0.25 ML O(hcp)/Ru(0001)-(2×2), surface Ru atom (bonded to 9 Ru, and to N of the adsorbate; 0.9 Å below the adsorbate-free surface's top heavy atom) beside intact adsorbed NO, areal coverage of 0.99 per square nanometer by r2SCAN on r2SCAN+rVV10 geometries => Q_Bader of Ru (ground state) 0.27 e, Bader charge of Ru with the core hole (hole charge included) -0.04 e